First-principles data

Pd | DFT (r2SCAN) | N(E) within ~0.2 eV of EF: 2.072 states/eV per atom | average band velocity magnitude at EF: 2.920 10⁵ m/s | G_Hill: 42.24 GPa | isotropic Young's modulus in the Voigt–Reuss–Hill (VRH) scheme: 117.9 GPa | elastic modulus C11: 218.0 GPa | elastic modulus C12: 173.2 GPa [experiment: shear modulus = 44.1 GPa (polycrystal, 293 K), Young's modulus = 117 GPa (cold worked), C11 = 234.1 GPa (fcc, 0 K), C12 = 173 GPa (fcc)]
PbGeBi2 [R3m] | DFT-PBEsol | N(E) within ~0.2 eV of EF: 0.570 states/eV per atom | average band velocity magnitude at EF: 8.718 10⁵ m/s
NiCo2Si6 [P-3m1] | DFT (r2SCAN) | N(E) within ~0.2 eV of EF: 0.211 states/eV per atom
CdTiH3F3 [Pmmm], [010] axis strained uniaxially by +2.4% | DFT-PBEsol | N(E) within ~0.2 eV of EF: 0.137 states/eV per atom | spin polarization near EF: 65.75 % | largest local spin magnetic moment μ_spin: 0.320 μB | strain energy: 4.604 meV per atom | stress along the uniaxial loading direction (positive for tension): 4.496 GPa